Calculated properties

Within ωB97M-V//r²SCAN+rVV10, the reaction B(C2H5)3(g) + H* → B(C2H5)2* + C2H6(g) (exchange with a surface group; the molecule's C atom bonds to the surface group's H atom, and the rest of the molecule stays on the surface) at a surface Ga atom on GaN(0001):H (0.75 ML H coverage, 1.05 nm² surface cell) (remark: not checked against measurements; a lower path may exist) is found to have a barrier height referenced to the adsorbed state of 1.95 eV, an apparent barrier referenced to separated reactants of 1.16 eV, an E_a,rev (from adsorbed products) of 1.50 eV and a maximum uphill energy along the full pathway through desorption, from any state to any later one of 1.95 eV.
Within r²SCAN+rVV10//rev-vdW-DF2, the solid-to-gas conversion of 1/2 Mo₂Cl₁₀ into MoCl₅ (molecular solid crystallizing in P21/c, primitive cell containing 4 formula units) (remark: the same calculation in rev-vdW-DF2 missed its lab check on differences between like compounds; the crystal's electronic state is unsure) is found to have a static-lattice sublimation energy of 96.6 kJ/mol and a molar sublimation enthalpy Δ_subH_m(298 K) of 91.9 kJ/mol.
Within B3LYP-D4/C-PCM with no outer waters, [Ta(C₉H₆NO)(OH)₄] in aqueous solution (distorted octahedral, singlet, ligand bound by 1 phenolic O and 1 ring N; ligand, in any protonation state: 8-hydroxyquinolinate) is found to have a highest harmonic frequency of 3835 cm⁻¹.
An Al atom (in C4H10AlO3; bonded to 2 C, and to 2 O of the surface) of the adsorbed product of the step O-AlEt2* + O3 → O-AlEt(CH2CH2-OOOH)* (earlier: AlEt3 monomer binds at O-H and loses Et as C2H6) on hydroxylated α-cristobalite SiO₂(101) (single silanols, 4.9 OH/nm²) (coverage = 0.61/nm2) was studied in HSE06 ΔSCF on r²SCAN+rVV10 geometries (remark: its lab check passed, but had no case like this; its calibration, in a metal, may not carry over; the product may have lower forms), where its binding energy E_b of the aluminum 2p3/2 level with respect to the vacuum level of the surface without adsorbates (calibrated to one measured line) equals 79.01 eV.
An O atom (neighbours Zn at 2.05 Å (which has 4 O), In at 2.10 Å (5 O), In at 2.22 Å (7 O), In at 2.24 Å (5 O); 3.9 Å from the defect) at an O vacancy holding one H (charge +1; as H on metal; the missing O was bonded to 4 In and 1 Zn; nearest metals Zn at 2.1 Å, In at 2.3 Å, In at 2.3 Å, In at 2.5 Å and In at 2.7 Å) in a-In-Zn-O (cation ratio In:Zn = 2:1) was studied in LAK ΔSCF on r²SCAN geometries (remark: not checked against measurements; a learned potential made the glass; without the cell's charged background, about 0.2 eV higher per unit of positive charge), where its O 1s binding energy relative to the average for oxygen in the defect-free film equals 0.48 eV.
Within r²SCAN, a Zn atom (bonded to 4 O; 3.80 Å from the defect) at an O vacancy with one H 3.8 Å away (charge -1; as H on metal; the missing O was bonded to 1 In, 1 Ga and 2 Zn; the metals nearest to the vacant site are Zn at 1.6 Å, In at 1.6 Å, Zn at 2.1 Å, Zn at 2.4 Å and Ga at 2.9 Å) in amorphous indium gallium zinc oxide with an atomic ratio of In:Ga:Zn = 1:1:4 (remark: such values missed their lab check; a learned potential made the glass; it may ionize in a larger cell; metals trap two of the electrons, and in HSE06 such forms are almost never as stable as charge +1) is found to have a ⁶⁷Zn quadrupole coupling constant (C_Q) of 19.1 MHz and a quadrupole asymmetry parameter η of 0.88.
Within r²SCAN on HSE06 geometries, B substituting for Si next to a N-on-O antisite defect in sinoite (disilicon dinitride oxide) (charge 0, spin 1, about C1 symmetry, nucleus: O with 2 Si at 1.62 to 1.63 Å, 4.86 Å from the atom with the most spin) (remark: in a test radical the isotropic part was over 25% off the all-electron value) is found to have a ¹⁷O isotropic hyperfine coupling constant of -2.61 MHz and a ¹⁷O anisotropic hfi parameter (A∥ − a)/2 of -0.51 MHz.
Within rev-vdW-DF2, Ni(acac) adsorbed on Al-terminated NiAl(100) (acac: acetylacetonate) is found to have a length of the longest C-O bond within the adsorbed species of 1.43 angstrom.
the vapor-phase conversion of Rh(CH₂CHCH₂)₃ and GeH₄ into RhH(CH₂CHCH₂)₂ and GeH₃CH₂CHCH₂ by exchange of ligands was studied in ωB97M-V//ωB97X-D3(BJ) (remark: not checked against measurements), where its enthalpy change from reactants to products at 298 K equals 36.3 kJ/mol, its Gibbs free energy change for the reaction at 100 °C and 1 bar equals 13.8 kJ/mol, its Gibbs free energy change for the reaction at 200 °C and 1 bar equals 8.1 kJ/mol, its Gibbs free energy change for the reaction at 300 °C and 1 bar equals 2.4 kJ/mol and its Gibbs free energy change for the reaction at 400 °C and 1 bar equals -3.1 kJ/mol.
An F atom (bonded to Zr of the surface) of reacted hexafluorobutadiene (split into C4F4 (on O and Zr) and 2 × F (on Zr)) on bare monoclinic ZrO2(-111) (coverage 0.75 per nm²) was studied in HSE06 ΔSCF on r²SCAN+rVV10 geometries (remark: not checked against measurements; other products may be lower), where its F 1s core-electron binding-energy shift relative to molecular C₄F₆ in the gas phase, F bound to C at 1.31 Å equals -6.11 eV.
Within optB88-vdW//rev-vdW-DF2, PtF₆ (g) + 3 CH₃CH₂OH (g) = Pt (s) + 3 CH₃CHO (g) + 6 HF (g) (remark: this method missed its lab check, putting depositions too far uphill) is found to have a ZPE-uncorrected reaction energy (electronic energies only) of -5.74 eV, a reaction free energy at 200 °C with each gas at 1 bar of -9.60 eV, a reaction free energy at 300 °C with each gas at 1 bar of -10.31 eV and a reaction free energy at 400 °C with each gas at 1 bar of -11.03 eV.
Within RPBE on r²SCAN geometries, a primary knock-on molybdenum atom in molybdenum disulfide (MoS₂) (2H stacking, CN = 6 (S), 150-atom cell, 0 K, cell parameters from r2SCAN+rVV10, launched about 3° from a bond line but away from the bonded atom, 42° off the nearest bond, 47° to c, miss distance 1.3 Å from the S atom 3.8 Å in front, one MD trajectory, 27.1 eV PKA) (remark: not checked against measurements) is found to have a trajectory maximum of E_pot − E_pot(perfect crystal) of 19.45 eV.
Within ωB97M-V//r²SCAN+rVV10, the ligand transfer F* + AlCl2(CH3) → Cl* + AlFCl(CH3), which hands Cl to a top Al atom (originally bonded to 3 O and 3 F) on fluorinated α-Al₂O₃(0001) with 15.3 F/nm² (surface unit cell of 1.37 nm²) (remark: not checked against measurements) is found to have an energy of adsorption before the reaction step (negative if bound) of -0.42 eV and an energy change of reaction at infinite separation of reactants and products, using the lowest-energy form of the surface found of 0.83 eV.
Within RPBE, a Ge3≡Ge• dangling bond near the GeO₂/Ge(001) interface (0.9 Å into the Ge from interface 1, total charge 0, reaction: Ge-Cl + H2O → Ge-OH + HCl) (remark: one path at one site in one model; the products have a lower arrangement; not checked against measurements) is found to have an activation energy of the reverse reaction of 0.26 eV and a reaction energy of 0.57 eV.
Within rev-vdW-DF2 with HSE06 band edges, interstitial Ta in InAl3P4 (space group P-43m) (an ordered alloy, with the pure elements as reservoirs) (remark: a lower state may be missing; not checked against measurements) is found to have an energy of defect formation with the Fermi level at the gap centre of 3.76 eV and a favoured charge state with the Fermi energy at the middle of the band gap of 1 e.
Within HSE06 on r²SCAN geometries, an O atom (bonded to 1 Ga and 2 Zn; 2.09 Å from the defect) at interstitial H (charge -1; as a hydroxyl; nearest metals Ga at 2.3 Å, Zn at 2.4 Å, Zn at 2.6 Å, Zn at 2.7 Å and Zn at 3.0 Å) in amorphous Ga-Zn oxide (Ga:Zn = 1:2) (remark: such values missed their lab check; a learned potential made the glass; metals trap two of the electrons, and in HSE06 such forms are almost never as stable as charge +1; includes a lasting rearrangement of the glass) is found to have a ¹⁷O NMR quadrupolar coupling parameter C_Q of -4.53 MHz.